First-principles data

With optB88-vdW//r²SCAN+rVV10, we obtain for the reaction Ru(EtCp)* + H2 → RuH* + EtCpH on methylated amorphous SiO2 (a model of SiOCH), with 2.8 Si-CH3 and 1.4 OH per nm², carrying the product of O-H* + Ru(EtCp)2 → O-Ru(EtCp)* + EtCpH (surface cell area 1.45 nm²) (remark: not checked against measurements; a lower path may exist; a spin crossing wasn't calculated; one patch of a glass that a learned potential made; the precursor's own reaction is doubtful; the slab may have a lower form) an energy barrier with respect to the adsorbed state of 1.77 eV and a transition-state energy referenced to the reactants at infinite separation of 1.35 eV.